r²SCAN run on A-La2O3, Fe_La, in its lowest form at each charge (remark: not checked against measurements) finished: double donor level (2+/+) above Ev = 0.05 eV, pressure coefficient of ε(+2/+1) − EV = -8 meV/GPa, rate of change with pressure of EC − ET for the (+2/+1) level = 10 meV/GPa